First-principles data

1. decomposition of adsorbed NH2NH to adsorbed NH2 and adsorbed NH on the Mo(321) surface: rev-vdW-DF2 d(N–N) at the saddle point for the bond being cleaved 1.89 Å, magnitude of the TS imaginary frequency with the slab atoms held fixed 544 cm⁻¹, Q_ads^TS (Bader, net) -0.81 e, ZPVE correction to the forward barrier height -0.12 eV
2. bond scission of adsorbed HN(CH3)2 that gives CH3NHCH2* and H* on ruthenium (10-11): harmonic transition-state theory on RPBE//rev-vdW-DF2 log10 of the forward rate constant in s⁻¹ at 200 °C 6.6, log10 of the forward rate constant in s⁻¹ at 300 °C 7.6, log10 of the forward rate constant in s⁻¹ at 400 °C 8.3, log10 of the backward rate constant in site⁻¹ s⁻¹ at 300 °C and unit coverages 5.4, log10 of the reactive sticking coefficient at 300 °C -4.6
3. bare (111) face of copper, reaction AlEt3 → AlEt2* + Et* (AlEt3 = triethylaluminium), 0.88 nm² cell: rev-vdW-DF2//r2SCAN+rVV10 (remark: r2SCAN+rVV10 missed its lab check on barriers; crowded by its periodic images) energy barrier with respect to the adsorbed state 0.16 eV, transition-state level, with the zero of energy at the separated reactants -0.86 eV
4. SiI3 adsorbed on Si-terminated C49-TiSi2(021) (axes a < c < b): optB88-vdW//rev-vdW-DF2 (remark: the same calculation in rev-vdW-DF2 missed its lab check; the surface itself rearranges; an adsorbate has partly split; some starts fell apart, so it may be short-lived) E_f [HI(g)/SiH4(g)/H2(g) reference] -3.45 eV
5. two-atom system of uncharged S and Cr in free space, lowest electronic state found, relative to the separate atoms: scalar-relativistic MP2 (remark: not checked against measurements) interatomic potential at 1.1 Å 39.58 eV, interatomic potential at 1.2 Å 24.85 eV, interatomic potential at 1.3 Å 14.62 eV, interatomic potential at 1.4 Å 8.225 eV, interatomic potential at 1.5 Å 3.871 eV, interatomic potential at 1.6 Å 1.117 eV
6. Cl-terminated Si(100)-(2×1), one Cl per surface dimer atom, reaction SiH4 → SiH3* + H* (opening one of the surface's Si-Si bonds), 1.18 nm² cell: r2SCAN+rVV10 length of the new Si-Si bond in the product 2.36 Å, final-state (FS) bond length of the new H–Si bond 1.50 Å
7. C2/m β-Ga2O3 with 1.11% Cl substitution on the O sublattice (6.3×10²⁰ dopants/cm³), periodic array of neutral dopants, site beside 3 Ga (1 of them tetrahedral), at the undoped r2SCAN lattice, no spin-orbit coupling: TASK on r2SCAN geometries (remark: not checked against measurements) doped-to-undoped band velocity ratio at the Fermi surface, corrected for supercell band folding 1, spectral weight of the band crossing EF after unfolding 98 %, Cl-derived fraction of the band at the Fermi level EF 0.6 %, wavefunction weight of the undoped band on the replaced atom at kF 0.5 %
8. isolated Ir atom adsorbed on the basal plane of single-layer 1T-PtSe2, unreacted with the surface: rev-vdW-DF2 (remark: the same calculation in r2SCAN+rVV10 missed its lab check; rests on an intact structure that is metastable against reacting with the surface) adatom adsorption energy vs. free atom, sign chosen so that positive means bound 3.31 eV